First-principles data

Task: estimate the r2SCAN result for AgGaO2 in Pna21 (at 300 K).
Answer: median MFP of heat-carrying phonons 2.1 nm, median phonon group velocity (heat-carrying modes) 1.5 km s⁻¹ and median relaxation time of heat-carrying phonons 1.8 ps

Task: estimate the r2SCAN+rVV10 result for PdSe6Br2 in P-1 (at a temperature of 300 K).
Answer: median MFP of heat-carrying phonons 13 nm, median phonon group velocity (heat-carrying modes) 1.6 km s⁻¹ and median relaxation time of heat-carrying phonons 7.5 ps

Task: estimate the r2SCAN result for In4Sn3O12 in P1 (at a temperature of 600 K).
Answer: median MFP of heat-carrying phonons 16 nm, median phonon group velocity (heat-carrying modes) 3.2 km s⁻¹ and median relaxation time of heat-carrying phonons 4.8 ps

Q: What does r2SCAN give for RbGd3F10 in P6_3mc (at a temperature of 300 K)?
A: The median MFP of heat-carrying phonons is 37 nm, the median phonon group velocity (heat-carrying modes) is 2.2 km s⁻¹ and the median relaxation time of heat-carrying phonons is 13 ps.

Task: estimate the r2SCAN result for Sr2Fe2OSe2F2 in I4/mmm (at a temperature of 600 K).
Answer: median MFP of heat-carrying phonons 4.5 nm, median phonon group velocity (heat-carrying modes) 2.3 km s⁻¹ and median relaxation time of heat-carrying phonons 2.1 ps

Task: estimate the r2SCAN result for tantalum monoboride (TaB) in Cmcm (at a temperature of 300 K).
Answer: median MFP of heat-carrying phonons 280 nm, median phonon group velocity (heat-carrying modes) 2.2 km s⁻¹ and median relaxation time of heat-carrying phonons 95 ps

Q: What does r2SCAN give for HfSnO4 in I4_1md (at a temperature of 300 K)?
A: The median MFP of heat-carrying phonons is 67 nm, the median phonon group velocity (heat-carrying modes) is 3.2 km s⁻¹ and the median relaxation time of heat-carrying phonons is 20 ps.

Q: What does r2SCAN give for Li3BP2O8 in P-1 (at a temperature of 300 K)?
A: The median MFP of heat-carrying phonons is 18 nm, the median phonon group velocity (heat-carrying modes) is 3.6 km s⁻¹ and the median relaxation time of heat-carrying phonons is 4.1 ps.

Task: estimate the r2SCAN result for CuBSeS in Cc (at a temperature of 300 K).
Answer: median MFP of heat-carrying phonons 140 nm, median phonon group velocity (heat-carrying modes) 3.3 km s⁻¹ and median relaxation time of heat-carrying phonons 40 ps

Task: estimate the r2SCAN+U result for ScWF6 in R-3 (at a temperature of 300 K).
Answer: median MFP of heat-carrying phonons 13 nm, median phonon group velocity (heat-carrying modes) 2.8 km s⁻¹ and median relaxation time of heat-carrying phonons 4.2 ps

Q: What does r2SCAN give for YScOSe2 in P4/nmm (at 600 K)?
A: The median MFP of heat-carrying phonons is 5.1 nm, the median phonon group velocity (heat-carrying modes) is 2.7 km s⁻¹ and the median relaxation time of heat-carrying phonons is 2.3 ps.

Task: estimate the r2SCAN+rVV10 result for Ba3TlBr in P2_1/m (at a temperature of 300 K).
Answer: median MFP of heat-carrying phonons 8.5 nm, median phonon group velocity (heat-carrying modes) 1.1 km s⁻¹ and median relaxation time of heat-carrying phonons 7.0 ps

Task: estimate the r2SCAN result for AgRhGeS4 in Imma (at a temperature of 600 K).
Answer: median MFP of heat-carrying phonons 33 nm, median phonon group velocity (heat-carrying modes) 2.5 km s⁻¹ and median relaxation time of heat-carrying phonons 11 ps

Q: What does r2SCAN give for calcium zinc oxysulfide (CaZnOS) in P6_3mc (at a temperature of 300 K)?
A: The median MFP of heat-carrying phonons is 24 nm, the median phonon group velocity (heat-carrying modes) is 3.0 km s⁻¹ and the median relaxation time of heat-carrying phonons is 8.3 ps.

Task: estimate the r2SCAN+rVV10 result for Ga2TeSeS in Cc (at a temperature of 600 K).
Answer: median MFP of heat-carrying phonons 34 nm, median phonon group velocity (heat-carrying modes) 1.9 km s⁻¹ and median relaxation time of heat-carrying phonons 16 ps

Q: What does r2SCAN give for half-Heusler ZrCoAs (at a temperature of 300 K)?
A: The median MFP of heat-carrying phonons is 39 nm, the median phonon group velocity (heat-carrying modes) is 3.1 km s⁻¹ and the median relaxation time of heat-carrying phonons is 13 ps.

Q: What does r2SCAN give for Ca3Cu2O5 in Immm (at a temperature of 600 K)?
A: The median MFP of heat-carrying phonons is 4.9 nm, the median phonon group velocity (heat-carrying modes) is 3.8 km s⁻¹ and the median relaxation time of heat-carrying phonons is 1.5 ps.

Task: estimate the r2SCAN result for AgZn2AlO4 in I-42m (at a temperature of 600 K).
Answer: median MFP of heat-carrying phonons 4.3 nm, median phonon group velocity (heat-carrying modes) 2.0 km s⁻¹ and median relaxation time of heat-carrying phonons 2.1 ps

Task: estimate the r2SCAN result for Ti2Ag in I4/mmm (at a temperature of 600 K).
Answer: median MFP of heat-carrying phonons 5.4 nm, median phonon group velocity (heat-carrying modes) 2.8 km s⁻¹ and median relaxation time of heat-carrying phonons 2.4 ps

Task: estimate the r2SCAN+U result for Mn2FeCr3O8 in R-3m (at 300 K).
Answer: median MFP of heat-carrying phonons 150 nm, median phonon group velocity (heat-carrying modes) 3.6 km s⁻¹ and median relaxation time of heat-carrying phonons 38 ps

Q: What does r2SCAN give for Ca6ZrO8 in Fm-3m (at a temperature of 600 K)?
A: The median MFP of heat-carrying phonons is 28 nm, the median phonon group velocity (heat-carrying modes) is 4.3 km s⁻¹ and the median relaxation time of heat-carrying phonons is 5.0 ps.

Task: estimate the r2SCAN+rVV10 result for SnTeSe in C2/m (at a temperature of 600 K).
Answer: median MFP of heat-carrying phonons 9.9 nm, median phonon group velocity (heat-carrying modes) 1.9 km s⁻¹ and median relaxation time of heat-carrying phonons 4.4 ps

Q: What does r2SCAN+U give for RbV(SO4)2 in R-3 (at a temperature of 300 K)?
A: The median MFP of heat-carrying phonons is 5.3 nm, the median phonon group velocity (heat-carrying modes) is 2.5 km s⁻¹ and the median relaxation time of heat-carrying phonons is 2.5 ps.

Q: What does r2SCAN+rVV10 give for MnGe2Se4 in R-3m (at 600 K)?
A: The median MFP of heat-carrying phonons is 6.8 nm, the median phonon group velocity (heat-carrying modes) is 1.9 km s⁻¹ and the median relaxation time of heat-carrying phonons is 3.5 ps.